Calculations on [Hg(NH3)(H2O)5]²⁺ in aqueous solution (singlet with a distorted octahedral ligand arrangement) with ωB97M-V/SMD//B3LYP-D4 with no outer waters yield a Hg–N(NH₃) WBI of 0.36, a smallest Hg–O(water) Wiberg bond index (WBI) of 0.06 and a largest Hg–water Wiberg bond order of 0.17.